formula & symmetry & case & theory & remark & static dielectric constant κ & experimental value \\
\hline
B1 thallium monochloride & - & (110) plane strained biaxially by +2%, remaining dimensions unchanged & DFT-PBEsol & - & 25.5 & unstrained TlCl (Pm-3m): static permittivity = 32.2 (293 K, at 1 to 100 kHz) \\
monoclinic Al$_2$N$_4$SnZn & Pm & - & DFT-PBEsol & doubtful & 10.8 & - \\